Compound, Symmetry, Case, Method, Remark, Isotropic hyperfine coupling constant a_iso for ¹¹⁵In [MHz], "Axial component of the ¹¹⁵In hyperfine tensor, (A∥ − a_iso)/2 [MHz]"
bixbyite In2O3, Ia-3, "In-site vacancy (V_In), charge +2, spin 3/2, on the In site with 6 O at a mean 2.19 Å, about C2 symmetry, nucleus: In with 6 O at 2.15 to 2.24 Å, 4.79 Å from the atom with the most spin", DD-PBE0 on HSE06 geometries, "a lower, rearranged state exists; the state is in doubt; the ground state is unsure; the isotropic part lacks core polarization", -5.53, -0.14
InGaZnO4, P2/m, "Al-vacancy pair (Al_Ga–V_Ga), Ga and Zn ordered in rows, charge -2, spin 1/2, about Cs symmetry, nucleus: In with 6 O at 2.15 to 2.23 Å, 4.4 Å from the atom with the most spin, mean of 2 alike", PBEsol on HSE06 geometries, the isotropic part lacks core polarization, -11.5, 0.54